## UAu2 (space group Cmmm, no. 65), (001) biaxial strain, ε = +3%
DFT (LDA) results
density of states within about 0.4 eV of the Fermi energy: 1.651 states/eV per atom
strain energy: 32.70 meV per atom
mean in-plane stress (negative in compression): 8.704 GPa

## ZrTi6Sn4 (space group R-3m, no. 166), (0001) biaxial strain, ε = -1%
MS1 results
density of states within about 0.4 eV of the Fermi energy: 0.969 states/eV per atom